Calculated properties

1. LiIn2Br3 in Pnma: r2SCAN+rVV10 mean Bader charge (Li) 0.89 e, mean Bader charge (In) 0.73 e, mean Bader charge (Br) -0.78 e
2. NiIrBi6 in C2/m: r2SCAN+rVV10 mean Bader charge (Ni) -0.23 e, mean Bader charge (Ir) -0.82 e, mean Bader charge (Bi) 0.18 e
3. Ba6SbP2I3 in C2/m: r2SCAN+rVV10 mean Bader charge (Ba) 1.35 e, mean Bader charge (Sb) -1.83 e, mean Bader charge (P) -1.91 e, mean Bader charge (I) -0.83 e
4. Rb2ThPuSe4 in P2/m: r2SCAN+rVV10 mean Bader charge (Rb) 0.78 e, mean Bader charge (Th) 2.16 e, mean Bader charge (Pu) 1.55 e, mean Bader charge (Se) -1.32 e
5. Fr2RuO2F4 in C2/m: DFT (r2SCAN) mean Bader charge (Fr) 0.95 e, mean Bader charge (Ru) 2.39 e, mean Bader charge (O) -0.74 e, mean Bader charge (F) -0.70 e
6. FeHPO4 in Pnma: r2SCAN+U mean Bader charge (Fe) 1.54 e, mean Bader charge (H) 0.66 e, mean Bader charge (P) 3.88 e, mean Bader charge (O) -1.52 e
7. MgPdCuAl in F-43m: DFT (r2SCAN) mean Bader charge (Mg) 1.60 e, mean Bader charge (Pd) -2.00 e, mean Bader charge (Cu) -0.90 e, mean Bader charge (Al) 1.30 e
8. LiBiMgBr6 in P-31c: r2SCAN+rVV10 mean Bader charge (Li) 0.92 e, mean Bader charge (Bi) 1.54 e, mean Bader charge (Mg) 1.71 e, mean Bader charge (Br) -0.70 e
9. Sc3Ni4Sn4 in Immm: DFT (r2SCAN) mean Bader charge (Sc) 1.52 e, mean Bader charge (Ni) -0.60 e, mean Bader charge (Sn) -0.54 e
10. Tl2TeI2Cl4 in I4/m: r2SCAN+rVV10 mean Bader charge (Tl) 0.72 e, mean Bader charge (Te) 1.54 e, mean Bader charge (I) -0.33 e, mean Bader charge (Cl) -0.58 e
11. Li3Fe2Cl8 in C2/m: r2SCAN+U mean Bader charge (Li) 0.92 e, mean Bader charge (Fe) 1.51 e, mean Bader charge (Cl) -0.72 e
12. Cs2K4Zn2O5 in C2/m: DFT (r2SCAN) mean Bader charge (Cs) 0.78 e, mean Bader charge (K) 0.80 e, mean Bader charge (Zn) 1.06 e, mean Bader charge (O) -1.38 e
13. ordered FrBr0.5Cl3.5 in I4/mmm: r2SCAN+rVV10 mean Bader charge (Fr) 0.90 e, mean Bader charge (Br) 0.67 e, mean Bader charge (Cl) -0.35 e
14. Cu3Ag2Al8 in Cmmm: DFT (r2SCAN) mean Bader charge (Cu) -2.04 e, mean Bader charge (Ag) -2.64 e, mean Bader charge (Al) 1.42 e
15. Ni8B2As in C2/m: DFT (r2SCAN) mean Bader charge (Ni) 0.08 e, mean Bader charge (B) -0.22 e, mean Bader charge (As) -0.19 e
16. BaMnB2O5 in P2_1/c: r2SCAN+U mean Bader charge (Ba) 1.66 e, mean Bader charge (Mn) 1.53 e, mean Bader charge (B) 2.40 e, mean Bader charge (O) -1.60 e